NbTaN$_{2}$ (C2, No. 5) / LDA / heat of formation -1.8 eV per atom